DFT results

monoclinic NpCa2Rb3S6 in #12 by r²SCAN+rVV10 shifted to the HSE06 gap -> n(589 nm) nearly ⊥ ab 2.22, n(589 nm) at 4° from the a axis 2.37, refractive index along the b axis at 589 nm 2.47
tetragonal CuPdMg6 in #139 by r2SCAN -> G-modulus 31.1 GPa, elastic modulus (E) 78.3 GPa, transverse contraction ratio 0.26, theoretical density 3.49 g/cm³, bulk modulus 52.0 GPa, universal anisotropy 3.8
olivine ZnLi2Br4 by r2SCAN -> conduction-band effective mass along b 0.40 m_0, electron m* (∥ c) 0.47 m_0, electron effective mass along [100] 0.53 m_0
monoclinic SnIr2Ta2Si in #6 by HSE06 -> computed Eg^dir 1.71 eV, computed band gap with SOC 1.45 eV, computed smallest direct gap including spin–orbit coupling (SOC) 1.63 eV